Computed values

r2SCAN run on ordered ZnIn0.75Al0.25PTe (space group R3m, no. 160), (10-14) slab finished: surface energy γ = 0.51 J/m2
r2SCAN run on KV4O10F (space group Cm, no. 8) finished: formation energy = -2.53 eV atom⁻¹
r2SCAN run on MgCoB4 (space group P6/mmm, no. 191) finished: volume per atom = 8.5 Å³ per atom
r2SCAN's bands fitted to HSE06's (with spin-orbit coupling) run on ordered In0.5Al0.5P (space group I-42d, no. 122), temperature: 300, bands: hse06, carriers: holes, doping: 19 finished: energy gap E_g of the band structure used, at the HSE06+SOC level = 2.32 eV